First-principles data

electron-impact cracking of TaFCl₃ gas to TaCl₃⁺ + F + 2e⁻ by ωB97M-V//ωB97X-D3(BJ) (remark: not checked against measurements) → 0 K thermochemical limit for the reaction 13.49 eV
the gas-phase ion-pair formation e⁻ + Cu(O2CH)2 → Cu(O2CH)⁺ + O2CH⁻ + e⁻ by ωB97M-V//ωB97X-D3(BJ) (remark: not checked against measurements) → 0 K thermochemical limit for the reaction 9.03 eV
the gas-phase dissociative electron attachment e⁻ + LaCl2(SH) → LaCl2⁻ + SH by CCSD(T)//ωB97X-D3(BJ) (remark: not checked against measurements) → 0 K thermochemical limit for the reaction 2.51 eV
gas-phase electron-impact dissociative ionization e + BH(CO) → BH⁺ + CO + 2e by r2SCAN-D4//ωB97X-D3(BJ) (remark: not checked against measurements) → 0 K thermochemical limit for the reaction 12.20 eV
the gas-phase dissociative electron attachment e⁻ + Mo(cod)(CO) → Mo(cod)⁻ + CO, cod: 1,5-cyclooctadiene by r2SCAN-D4//ωB97X-D3(BJ) (remark: not checked against measurements; a ground state's spin is unsure) → 0 K thermochemical limit for the reaction 1.14 eV
gas-phase electron-impact dissociative ionization e + IrH(PF₃)₄ → IrH(PF₃)₃⁺ + PF₃ + 2e by r2SCAN-D4//ωB97X-D3(BJ) (remark: not checked against measurements) → 0 K thermochemical limit for the reaction 10.30 eV
gas-phase dissociative electron attachment e⁻ + GaCl(OEt) → GaCl⁻ + OEt by r2SCAN-D4//ωB97X-D3(BJ) (remark: not checked against measurements; a structure keeps a stray imaginary mode) → 0 K thermochemical limit for the reaction 1.18 eV
gas-phase dissociative ionization e⁻ + SiH(NHtBu)2 → SiH(NHtBu)⁺ + NHtBu + 2 e⁻ by PBE0-D3(BJ)//ωB97X-D3(BJ) (remark: not checked against measurements) → 0 K thermochemical limit for the reaction 10.30 eV
gas-phase ion-pair formation e⁻ + InMe(OH)2 → In(OH)2⁻ + CH3⁺ + e⁻ by PBE0-D3(BJ)//ωB97X-D3(BJ) (remark: not checked against measurements) → 0 K thermochemical limit for the reaction 10.26 eV
the gas-phase dissociative electron attachment e⁻ + SiMe2(OSiH3) → SiMe(OSiH3)⁻ + CH3 by ωB97M-V//ωB97X-D3(BJ) (remark: not checked against measurements) → 0 K thermochemical limit for the reaction 1.92 eV
gas-phase negative ion formation via e⁻ + ScCl₂I → ScCl₂ + I⁻ by PBE0-D3(BJ)//ωB97X-D3(BJ) (remark: not checked against measurements) → 0 K thermochemical limit for the reaction 0.80 eV
gas-phase dissociative ionization e⁻ + BMe(NH2)2 → BMe(NH2)⁺ + NH2 + 2 e⁻ by r2SCAN-D4//ωB97X-D3(BJ) (remark: not checked against measurements) → 0 K thermochemical limit for the reaction 11.33 eV
the gas-phase ion-pair formation e⁻ + Mo(O)H → MoH⁺ + O⁻ + e⁻ by CCSD(T)//ωB97X-D3(BJ) (remark: not checked against measurements; some of this molecule's thresholds have a large triples correction) → 0 K thermochemical limit for the reaction 12.24 eV
gas-phase dissociative ionization e⁻ + MeNH2 → CH2NH2 + H⁺ + 2 e⁻, parent molecule: methylamine by B2GP-PLYP-D3(BJ)//ωB97X-D3(BJ) (remark: this method's mean absolute error is over its lab check's limit) → 0 K thermochemical limit for the reaction 17.40 eV
gas-phase electron-impact dissociative ionization SiF(OH) + e⁻ → OH⁺ + SiF + 2e⁻ by CCSD(T)//ωB97X-D3(BJ) (remark: not checked against measurements) → 0 K thermochemical limit for the reaction 18.44 eV
gas-phase dissociative ionization e⁻ + InMe(OH) → InMe⁺ + OH + 2 e⁻ by r2SCAN-D4//ωB97X-D3(BJ) (remark: not checked against measurements) → 0 K thermochemical limit for the reaction 9.84 eV